Simulation summary

ordered In0.4Ga0.6As0.8Sb0.2 in No. 119, (100) face, 6.3 Å thick film by r²SCAN → surface energy 0.62 J/m²
Ni3CuAl3 in No. 160, (11-20) face, 6.7 Å thick film by r²SCAN (remark: doubtful: it includes the strain energy of another functional's geometry) → surface energy 1.52 J/m²
Y2Zr2N3 in No. 12, (001) face, 5.5 Å thick film by HSE (remark: doubtful: it includes the strain energy of another functional's geometry) → surface energy 1.88 J/m²
Ta6Co7 μ phase, (10-11) face, 4.1 Å thick film by HSE (remark: doubtful: it includes the strain energy of another functional's geometry) → surface energy 3.15 J/m²
α-quartz GeO2 in P3121, (10-11) surface, 13.8 Å film by MACE-MPA-0 (machine-learned potential) → surface energy 1.20 J/m²
Y3PdAg2 in No. 123, (110) face, 7.5 Å thick film by GGA-PBEsol → surface energy 1.13 J/m²
Sr2AgAl in P21/m, (010) surface, 9.3 Å film by DFT-LDA → surface energy 0.86 J/m²
Ca3ZnAl3Ge2 in No. 189, (10-10) face, 12.1 Å thick film by BEEF-vdW (remark: doubtful: it includes the strain energy of another functional's geometry) → surface energy 0.89 J/m²
TiAuAl in No. 194, (11-20) face, 4.4 Å thick film by PET-OMAD-S (machine-learned potential) → surface energy 1.56 J/m²
Sc2PdSi2 in No. 127, (100) face, 12.6 Å thick film by PET-OMAD-S (machine-learned potential) → surface energy 1.75 J/m²
TiVAs in P4/nmm, (101) surface, 9.5 Å film by SOGGA (remark: doubtful: it includes the strain energy of another functional's geometry) → surface energy 2.64 J/m²
CeHg in No. 221, (110) face, 8.0 Å thick film by GGA-PBEsol → surface energy 0.89 J/m²
K2HgCl4 in C2/m, (001) surface, 20.6 Å film by r²SCAN → surface energy 0.14 J/m²
Cs2IrClBr5 in No. 107, (100) face, 3.7 Å thick film by HSE (remark: doubtful: it includes the strain energy of another functional's geometry) → surface energy 0.10 J/m²
NiTi2O5 in Cmcm, (001) surface, 9.8 Å film by SevenNet-l3i5 (machine-learned potential) → surface energy 1.12 J/m²
ZrAgAl in No. 107, (110) face, 10.7 Å thick film by r²SCAN → surface energy 1.52 J/m²
TaNb2O6 in No. 136, (101) face, 8.6 Å thick film by optB88-vdW (remark: doubtful: it includes the strain energy of another functional's geometry) → surface energy 1.79 J/m²
La3NPBi in No. 11, (010) face, 6.5 Å thick film by r²SCAN+SOC (remark: doubtful: it includes the strain energy of another functional's geometry) → surface energy 1.00 J/m²
Mg2Rh in No. 139, (110) face, 6.7 Å thick film by WC (remark: doubtful: it includes the strain energy of another functional's geometry) → surface energy 1.43 J/m²
LaYNiCu in No. 216, (110) face, 7.3 Å thick film by PET-OMat-S (machine-learned potential) → surface energy 0.80 J/m²
CaAuInGa in No. 12, (100) face, 5.2 Å thick film by r²SCAN (remark: doubtful: it includes the strain energy of another functional's geometry) → surface energy 0.81 J/m²
WPt5 in Cmmm, (010) surface, 11.7 Å film by r²SCAN → surface energy 1.77 J/m²
Mg2Cd3Te5 in I-4m2, (100) surface, 6.9 Å film by GGA-PBEsol → surface energy 0.33 J/m²
B2PSb in R3m, (11-20) surface, 5.2 Å film by HSE (remark: doubtful: it includes the strain energy of another functional's geometry) → surface energy 1.35 J/m²